DFT results

## strontium tantalum oxide Sr₃Ta₂O₈ (R3̄m, no. 166), positive charge carriers (holes)
r2SCAN + SOC results
maximum S²σ/τ at 300 K: 24 ×10¹⁰ W/(m K² s)
maximum S²σ/τ at 600 K: 28 ×10¹⁰ W/(m K² s)
maximum S²σ/τ at 900 K: 28 ×10¹⁰ W/(m K² s)